First-principles data

| Compound | System | Functional | R(Ni-C) in the transition-state geometry, bond broken [Å] | Lower bound on the TS imaginary frequency [1/cm] |
|---|---|---|---|---|
| bare Ir(111) | reaction Ni(CO)4 → Ni(CO)3* + CO* (dissociative adsorption), 1.02 nm² cell | r2SCAN+rVV10 | 2.62 | 30 |